Calculated properties

hydroxylated wurtzite ZnO(0001), with 5.6 bridging OH per nm², surface Zn atom (bonded to 3 O, and to F of the adsorbate; 1.4 Å below the adsorbate-free surface's top heavy atom; one of 2 alike) beside reacted NF3 (split into NO (with O from the slab, on O) and 3 × F (on Zn)), coverage 0.92 per nm² by r2SCAN ΔSCF on r2SCAN+rVV10 geometries (remark: its lab check passed, but had no case like this; the slab has an unscreened polarization field; the slab's own field lowers the top's lines by roughly 0.2 eV against the substrate's; other products may be lower) -> Zn 2p3/2 binding energy shift relative to the substrate peak 0.35 eV, initial-state part of BE(Zn 2p3/2) − BE(substrate Zn 2p3/2) 0.07 eV
bare zinc-blende ZnS(110), surface Zn atom (bonded to 3 S, and to Cl of the adsorbate; 0.3 Å below the adsorbate-free surface's top heavy atom) beside intact adsorbed SiMe3Cl, coverage = 0.82/nm2 by HSE06 ΔSCF on r2SCAN+rVV10 geometries (remark: its lab check passed, but had no case like this) -> Zn 2p3/2 binding energy shift relative to the substrate peak 0.06 eV
pristine (001) facet of C54-type TiSi2, Zn atom (bonded to 2 C, and to 2 Si and 2 Ti of the surface) of intact adsorbed ZnMe2, coverage = 0.64/nm2 by PBEsol ΔSCF on r2SCAN+rVV10 geometries (remark: not checked against measurements; the thin slab distorts; the surface is metastable, as it has a lower form) -> core-level Zn 2p3/2 binding-energy shift (relative to Zn bonded to 2 C in gaseous ZnMe2, after adding the adsorbate-free surface's work function) -3.23 eV